Calculated properties

* Ta(NtBu)(NEt2)3 adsorbed on bare cubic TaN(100), distorted, molecularly adsorbed at 0.43 per nm²: r2SCAN+rVV10 (remark: the thin slab distorts; the surface is metastable, as it has a lower form) shortest N(adsorbate)-Ta(surface) bond length 2.15 angstrom, shortest H(adsorbate)-Ta(surface) bond length 2.24 angstrom, shortest Ta(adsorbate)-N(surface) bond length 1.92 angstrom, largest-magnitude change in Ta-N bond length on adsorption (signed) 0.303 angstrom, largest-magnitude change in C-N bond length on adsorption (signed) 0.053 angstrom, largest-magnitude change in C-H bond length on adsorption (signed) -0.018 angstrom